First-principles data

Within DFT-PBEsol, a (110) slab of AlCo2Cu2 (Imm2) (6.2 Å film) is found to have a mean density of states in a window of roughly ±0.2 eV centred on E_F of 0.782 states/eV per atom, a DOS spin polarization near E_F of -47.82 % and a maximum atom-resolved spin moment of 1.607 Bohr magnetons. Within revPBE, a (11-20) surface slab of BPTa2 (about 8 Å thick (on the ordered crystal's own axes)) is found to have a mean density of states in a window of roughly ±0.2 eV centred on E_F of 0.549 states/eV per atom. A (111) slab of Al3Co (Pm-3m) (4.3 Å film) was studied in DFT (LDA), where its mean density of states in a window of roughly ±0.2 eV centred on E_F equals 0.746 states/eV per atom. Within DFT-PBE, a (010) slab of NbW2 (Cmmm) (6.8 Å film) is found to have a mean density of states in a window of roughly ±0.2 eV centred on E_F of 0.934 states/eV per atom. The (110) surface of CsCl-type LiAg (Pm-3m) (11.2 Å film) was studied in revPBE (remark: doubtful), where its mean density of states in a window of roughly ±0.2 eV centred on E_F equals 0.304 states/eV per atom. Pd was studied in RPBE, where its mean density of states in a window of roughly ±0.2 eV centred on E_F equals 2.094 states/eV per atom and its mean Fermi velocity ⟨v_F⟩ equals 2.951 10⁵ m/s. A (100) slab of Mo5W (C2/m) (11.5 Å film) was studied in DFT-r2SCAN, where its mean density of states in a window of roughly ±0.2 eV centred on E_F equals 0.688 states/eV per atom. A (11-20) slab of MoN (P6_3/mmc) (4.2 Å film) was studied in DFT-PBE, where its mean density of states in a window of roughly ±0.2 eV centred on E_F equals 0.457 states/eV per atom. MgPb (Pmma) was studied in DFT-PBEsol, where its mean density of states in a window of roughly ±0.2 eV centred on E_F equals 0.416 states/eV per atom and its mean Fermi velocity ⟨v_F⟩ equals 11.64 10⁵ m/s. A (10-11) surface slab of OTi2 (about 11 Å thick, with Co for the outermost Ti) was studied in DFT-r2SCAN, where its mean density of states in a window of roughly ±0.2 eV centred on E_F equals 0.446 states/eV per atom. AuInSn (R-3m) was studied in DFT-PBE, where its mean density of states in a window of roughly ±0.2 eV centred on E_F equals 0.363 states/eV per atom. The (100) surface of NbSiAs (P4/nmm) (5.3 Å film) was studied in DFT-PBE, where its mean density of states in a window of roughly ±0.2 eV centred on E_F equals 0.868 states/eV per atom. CaAg (Cmcm) was studied in DFT-PBE, where its mean density of states in a window of roughly ±0.2 eV centred on E_F equals 0.596 states/eV per atom and its mean Fermi velocity ⟨v_F⟩ equals 5.386 10⁵ m/s. Within PBE+D3, a (11-20) slab of CGeSiSn (P3m1) (5.6 Å film) is found to have a mean density of states in a window of roughly ±0.2 eV centred on E_F of 0.341 states/eV per atom. Within DFT-PBE, a (110) film of TiO2 (about 10 Å thick, with S for the outermost O) (remark: doubtful) is found to have a mean density of states in a window of roughly ±0.2 eV centred on E_F of 0.170 states/eV per atom and a DOS spin polarization near E_F of 31.08 %. Within r2SCAN+D4, a (100) slab of GaTh2 (I4/mcm) (11.2 Å film) (remark: doubtful) is found to have a mean density of states in a window of roughly ±0.2 eV centred on E_F of 1.144 states/eV per atom. Within WC, a (110) slab of B2 CoSi (11.7 Å film) is found to have a mean density of states in a window of roughly ±0.2 eV centred on E_F of 0.611 states/eV per atom, a DOS spin polarization near E_F of -14.77 % and a maximum atom-resolved spin moment of 0.584 Bohr magnetons. A (111) surface slab of Ta (about 10 Å thick, with Nb for the outermost Ta) was studied in DFT-PBEsol, where its mean density of states in a window of roughly ±0.2 eV centred on E_F equals 1.217 states/eV per atom. Within DFT (LDA), a (100) slab of CuH2 (P4_2/mnm) (12.5 Å film) is found to have a mean density of states in a window of roughly ±0.2 eV centred on E_F of 0.144 states/eV per atom. Within DFT-PBEsol, Be2CoMn (Fm-3m) is found to have a mean density of states in a window of roughly ±0.2 eV centred on E_F of 0.406 states/eV per atom, a mean Fermi velocity ⟨v_F⟩ of 4.519 10⁵ m/s, a DOS spin polarization near E_F of -28.67 % and a maximum atom-resolved spin moment of 2.455 Bohr magnetons. Within DFT-PBEsol, the (100) surface of MnP-type IrSi (Pnma) (11.1 Å film) is found to have a mean density of states in a window of roughly ±0.2 eV centred on E_F of 0.601 states/eV per atom. Within rev-vdW-DF2, a (100) slab of NbP2Ti (Imm2) (9.9 Å film) is found to have a mean density of states in a window of roughly ±0.2 eV centred on E_F of 0.824 states/eV per atom. A (110) slab of HfN3NbZr (I4mm) (6.7 Å film) was studied in PW91, where its mean density of states in a window of roughly ±0.2 eV centred on E_F equals 0.444 states/eV per atom. Within DFT-PBEsol, a (110) slab of CrB-type SiZr (13.9 Å film) is found to have a mean density of states in a window of roughly ±0.2 eV centred on E_F of 0.626 states/eV per atom. Within DFT-PBE, a (001) slab of HfN3Zr2 (I4/mmm) (6.8 Å film) is found to have a mean density of states in a window of roughly ±0.2 eV centred on E_F of 0.305 states/eV per atom. Within DFT-PBEsol, AlCo2Ti (P4/mmm) is found to have a mean density of states in a window of roughly ±0.2 eV centred on E_F of 0.697 states/eV per atom and a mean Fermi velocity ⟨v_F⟩ of 2.810 10⁵ m/s. Within DFT-r2SCAN, a (110) surface slab of AuPbY (about 10 Å thick, with Hg for the outermost Au) is found to have a mean density of states in a window of roughly ±0.2 eV centred on E_F of 0.617 states/eV per atom. Within DFT-r2SCAN, a (100) slab of GePdPtSi (Pmn2_1) (3.6 Å film) is found to have a mean density of states in a window of roughly ±0.2 eV centred on E_F of 0.529 states/eV per atom. Co2MnTi (Fm-3m) was studied in DFT-r2SCAN (remark: doubtful), where its mean density of states in a window of roughly ±0.2 eV centred on E_F equals 0.377 states/eV per atom, its mean Fermi velocity ⟨v_F⟩ equals 3.619 10⁵ m/s, its DOS spin polarization near E_F equals 70.25 % and its maximum atom-resolved spin moment equals 3.265 Bohr magnetons. Within DFT-PBEsol, the (110) surface of rock-salt TiN (Fm-3m) (6.0 Å film) is found to have a mean density of states in a window of roughly ±0.2 eV centred on E_F of 0.488 states/eV per atom. A (100) slab of PdPtW (Imm2) (4.1 Å film) was studied in rev-vdW-DF2, where its mean density of states in a window of roughly ±0.2 eV centred on E_F equals 0.971 states/eV per atom. Within DFT-PBEsol, the (110) surface of Ti2ZnSn (Pmmm) (11.8 Å film) is found to have a mean density of states in a window of roughly ±0.2 eV centred on E_F of 1.057 states/eV per atom.